HSE06 run on HfZrO4 (Pc), Fe on Hf's site, polar orthorhombic phase, Hf and Zr in alternate (001) planes, charge -1, spin 5/2, about C1 symmetry, nucleus: Fe with 6 O at 1.97 to 2.23 Å, part of the defect and with the most spin (remark: transition-metal guests' couplings missed their lab check; the orbital term is left out, and may be large) finished: ⁵⁷Fe hyperfine coupling constant A1 (principal values A1, A2, A3 in order of increasing magnitude) = -20.7 MHz, principal value of A(⁵⁷Fe) with the middle absolute value = -20.9 MHz, largest-magnitude principal component of A(⁵⁷Fe) = -21.1 MHz, core-electron contribution to the iron-57 contact hyperfine constant = -30.1 MHz